DFT results

We ran r²SCAN on Pt8Pd2As3Se5 (P1) and found that its net magnetization is 0.00 Bohr magnetons per atom. We ran r²SCAN on Ag3Co (P4/nmm) (remark: the magnetic order is undecided) and found that its net magnetization is 0.48 Bohr magnetons per atom. We ran r²SCAN on ScLiGe (P-62m) and found that its net magnetization is 0.00 Bohr magnetons per atom. When Ti2MnO5 (C2/c) is calculated with r²SCAN, the net magnetization is 0.00 Bohr magnetons per atom. We ran r2SCAN+rVV10 on Ga4GeSiTe2 (I-42m) and found that its net magnetization is 0.00 Bohr magnetons per atom. We ran r2SCAN+U+rVV10 on Fe2KCsSi2O8 (P21) and found that its net magnetization is 0.00 Bohr magnetons per atom. We ran r²SCAN on Ba4Ge4O11 (Pmc21) and found that its net magnetization is 0.00 Bohr magnetons per atom. When NiAs-type magnesium telluride is calculated with PBEsol, the net magnetization is 0.00 Bohr magnetons per atom. We ran r2SCAN+rVV10 on Bi4PbSb4Se (I4) and found that its net magnetization is 0.00 Bohr magnetons per atom. When PbBi3 (C2/m) is calculated with r2SCAN+rVV10, the net magnetization is 0.00 Bohr magnetons per atom. When TaS (P-6m2) is calculated with vdW-DF3-opt2, the net magnetization is 0.00 Bohr magnetons per atom. When Hf3Ti2Si3B (P63/mcm) is calculated with r²SCAN (remark: the magnetic order is undecided), the net magnetization is 0.00 Bohr magnetons per atom. We ran r²SCAN on Zn2Be5Cu2Ni5 (Pmm2) (remark: the magnetic order is undecided) and found that its net magnetization is 0.01 Bohr magnetons per atom. We ran r²SCAN on Ni5Sr2Ge3 (R-3m) and found that its net magnetization is 0.00 Bohr magnetons per atom. We ran r2SCAN+rVV10 on potassium cadmium trichloride (KCdCl3) (Pnma) and found that its net magnetization is 0.00 Bohr magnetons per atom. We ran HSE06 on K2Sn6Si2B19N19PF27 (P3) and found that its net magnetization is 0.00 Bohr magnetons per atom. We ran PBEsol on Zr5Al2SiN (C2/m) and found that its net magnetization is 0.00 Bohr magnetons per atom. We ran r²SCAN on Li3Mg2ZnAs3 (P3m1) and found that its net magnetization is 0.00 Bohr magnetons per atom. We ran r2SCAN+rVV10 on KTl2AlF6 (Fm-3m) and found that its net magnetization is 0.00 Bohr magnetons per atom. When Sr2Te5Br2 (Cmcm) is calculated with rev-vdW-DF2, the net magnetization is 0.00 Bohr magnetons per atom. We ran r²SCAN on SiP3H (R3) and found that its net magnetization is 0.00 Bohr magnetons per atom. We ran r²SCAN on dolomite-type barium titanium borate and found that its net magnetization is 0.00 Bohr magnetons per atom. When bismuth bromide (BiBr3) (R-3c) is calculated with r²SCAN, the net magnetization is 0.00 Bohr magnetons per atom. We ran r2SCAN+rVV10 on SiO4Se (P21/c) and found that its net magnetization is 0.00 Bohr magnetons per atom. When HgKC4 (P6/mmm) is calculated with r²SCAN, the net magnetization is 0.00 Bohr magnetons per atom. When MoW3Se8 (P-6m2) is calculated with vdW-DF-cx, the net magnetization is 0.00 Bohr magnetons per atom. When Na3AsTe3 (P213) is calculated with r2SCAN+rVV10, the net magnetization is 0.00 Bohr magnetons per atom. When RuAl3 (P42/mnm) is calculated with r²SCAN, the net magnetization is 0.00 Bohr magnetons per atom. When AlGeO3 (P21/c) is calculated with HSE06, the net magnetization is 0.00 Bohr magnetons per atom. When Cd2SiTe4 (I-4) is calculated with r2SCAN+rVV10, the net magnetization is 0.00 Bohr magnetons per atom. We ran r²SCAN on TiCsBO4 (F-43m) and found that its net magnetization is 0.00 Bohr magnetons per atom. When Ga2GeSe (Pna21) is calculated with HSE06, the net magnetization is 0.00 Bohr magnetons per atom.